- NaBaHgBi (F-43m): r2SCAN meta-GGA m_e* 0.19 m0
- Ba2Au6ZnGa (R-3m), (11-20) surface, 10.3 Å film: PET-MAD-S 1.6 (machine-learned potential) specific surface energy 0.67 J m⁻²